At the evGW0@r2SCAN level, Cs4NaLiB2P4 (#8) shows an onset of strong absorption (10 per μm) of 3.550 eV, a reflectance at 589 nm of 14.76 %, a refractive index at 589 nm of 2.248, an extinction coefficient at 589 nm of 0.000, a refractive index at 193 nm of 1.748 and an extinction coefficient at 193 nm of 1.207. According to DFT-HSE06, CsBiSSe (#160) (-0.8% biaxial strain in the (0001) plane) (remark: doubtful) has a hole mass (harmonic mean over directions) of 0.684 m_e. At the PBEsol+DMFT level, VMnFeAl (F-43m) shows a largest lasting moment of a d shell in the paramagnet of 0.658 μB, a largest instantaneous moment of a d shell of 1.992 μB and a mass enhancement of the quasiparticles of 1.592. At the DFT-r2SCAN level, Ni7PtAl4 (#6) shows a volume of 11.7 Å³ per atom. At the DFT-r2SCAN level, MgMnSe2 (#115) (at 1.5 GPa) shows a magnetic moment of 1.25 μB per atom. At the MACE-MPA-0 (machine-learned potential) level, Cs4Au2PBi (#38) shows a formation energy of -0.45 eV per atom. According to PBEsol+D3, C22H12S2 (P21) has an electron effective mass of 2.44 electron masses. At the MACE-MPA-0 (machine-learned potential) level, Fe3Co3Ni4 (#156) shows a volume of 11.3 Å³ per atom. At the DFT-PBEsol level, FeRh4AuGa2 (#123) (-3% biaxial strain in the (001) plane) shows a lattice constant a of 3.935 Å, a lattice constant c of 7.045 Å, a density of 12.24 g/cm³, a mean distance to the nearest neighbour of 2.599 Å, a shortest distance from Au to its first shell of neighbours of 2.729 Å and a longest distance from Au to its first shell of neighbours of 2.782 Å. According to DFT-PBEsol, BaSb (#12) has a bulk modulus of 31 GPa. According to AM05, InNi3Sn3 (#8) has a density of states within about 0.2 eV of the Fermi level of 0.477 states/eV per atom. At the DFT (LDA) level, MoReSe4 (#187) shows a density of states within about 0.2 eV of the Fermi level of 0.628 states/eV per atom and a largest spin moment on one atom of 0.008 μB. At the DFT-PBEsol level, K3TeO3F3 (#146) shows an electron effective mass of 0.77 electron masses. At the DFT-HSE06 level, PbSnZnTe3 (#44) shows a density of states within about 0.2 eV of the Fermi level of 0.068 states/eV per atom. According to optPBE-vdW, Mg3Ni2PdGa3 (P-6) (+2% uniaxial strain along [11-20]) has a volume of 15.8 Å³ per atom. At the DFT-r2SCAN level, Sn7Si (Cm) shows a formation energy of 0.08 eV per atom.